| formula | symmetry | method | remark | a-axis lattice constant [Å] | c [Å] |
|---|---|---|---|---|---|
| Mg2CrCo3S8 | R-3m | r²SCAN | not the ground state | 6.968 | 17.14 |